Simulation summary

[WC] TaO2 in I41/amd, at 6 GPa (remark: doubtful: it includes the strain energy of another functional's geometry): enthalpy relative to the rutile structure = 1.950 meV/atom